Calculated properties

monoclinic Ga<sub>2</sub>O<sub>3</sub>, Al replacing Ga, tet. Ga position, uncharged defect
functional: r2SCAN meta-GGA
displacement of Al from the lattice site: 0.00 Å

4H-SiC (space group #186), Al replacing C, 4H, C(h) site, q = -1
functional: r2SCAN meta-GGA
displacement of Al from the lattice site: 0.00 Å

zinc-blende GaSb, Al replacing Ga, electrically neutral
functional: r2SCAN meta-GGA
displacement of Al from the lattice site: 0.00 Å

wurtzite InN (space group #186), Al replacing In, electrically neutral
functional: r2SCAN meta-GGA
displacement of Al from the lattice site: 0.01 Å